Simulation summary

| crystal | case | theory | remark | binding energy (positive if bound) relative to interstitial H 6.8 Å into the Si (Fermi level at the VBM of Si0.75Ge0.25) [eV] | binding energy (positive if bound) relative to interstitial H 6.8 Å into the Si (Fermi level at mid-gap of Si0.75Ge0.25) [eV] | binding energy (positive if bound) relative to interstitial H 6.8 Å into the Si (Fermi level at the CBM of Si0.75Ge0.25) [eV] |
|---|---|---|---|---|---|---|
| B on Si's site with added H near the interface of pseudomorphic Si0.75Ge0.25 on Si(001) | d_int = 7.5 Å (in Si, from interface #1) | DFT (r2SCAN) | one site in one model; not checked against measurements | 0.86 | 0.86 | 0.32 |